Simulation summary

- Rb2MgI2Cl2 (I4/mmm, no. 139): DFT (r2SCAN) calculated band gap 4.1 eV
- CuBr3 (R-3m, no. 166), on the lattice of AgBr3: DFT (PBEsol) lowest optical phonon at the zone centre (negative if imaginary) -70.92 cm⁻¹
- cubic antiperovskite Mg3NSb, at 2 GPa: DFT (r2SCAN) lattice constant a 4.308 Å, density 4.334 g/cm³, mean distance to the nearest neighbour 2.333 Å, shortest distance from Sb to its first shell of neighbours 3.046 Å, longest distance from Sb to its first shell of neighbours 3.046 Å, change in volume -2.159 %
- ordered In0.5Ga0.5P0.5Sb0.5 (P21/m, no. 11), on the lattice of InAlPSb: hybrid DFT (HSE06) lowest optical phonon at the zone centre (negative if imaginary) 21.95 cm⁻¹